Computed values

Crystal & Symmetry & System & Theory & Result \\
\hline
TaWTcC$_2$N & P3m1, trigonal & - & DFT (r2SCAN) & formation enthalpy -0.39 eV atom⁻¹ \\
Zn$_5$OS$_4$ & I$\bar{4}$, tetragonal & - & DFT (r2SCAN) & shear modulus μ 37 GPa; modulus of elasticity 97 GPa \\
GaCr(BO$_3$)$_2$ & R$\bar{3}$, rhombohedral & - & hybrid DFT (HSE06) & calculated smallest direct band-gap energy E$_g$,dir 5.13 eV; density 4.62 g/cc; E$_{compound}$ − E$_{competing}$ phases 0 meV per atom \\
Be$_5$Sb$_2$Te$_4$ & I4$_1$/amd, tetragonal & - & DD-RSH-CAM with spin-orbit coupling & calculated bandgap difference (lowest direct − fundamental, DD-RSH-CAM) 0.36 eV \\
Eu$_2$HoTaO$_6$ & P2$_1$/c, monoclinic & - & DFT (r2SCAN) & formation enthalpy -3.46 eV atom⁻¹ \\
PtAg2F & R3m & - & DFT (r2SCAN) & density 12.05 g/cc; E$_{compound}$ − E$_{competing}$ phases 81 meV per atom; density of states at the Fermi level 0.43 per eV per atom \\
lenaite (silver iron disulfide) & - & - & DFT (r2SCAN) & shear modulus μ 16 GPa; modulus of elasticity 45 GPa \\
KAc3GeTe3 & I4132 & - & hybrid DFT (HSE06) & calculated electronic band gap 0.79 eV \\
Zn$_7$PdTa$_{16}$O$_{48}$ & C2/m, monoclinic & - & r2SCANh & formation enthalpy -2.76 eV atom⁻¹ \\
MnGaGe & P4/nmm, tetragonal & (100) facet & DFT (r2SCAN) & E$_{vac}$ − E$_F$ 4.21 eV \\
LaGdUO$_6$ & Imm2, orthorhombic & - & a search for hops corrected in HSE06 (with a learned potential, which alone relaxed some or all structures) & E$_m$(V_O) along the lowest-barrier path (HSE06) 0.44 eV \\
Mg$_4$TeSe$_3$ & I$\bar{4}$2m, tetragonal & substitutional zinc impurity at the magnesium site & r2SCAN+rVV10, against HSE06's band edges & donor ionization energy 3.02 eV; deepest defect level measured from the nearest band edge 0.29 eV; defect-related photoluminescence (PL) peak energy 2.50 eV; classical capture barrier 3.04 eV \\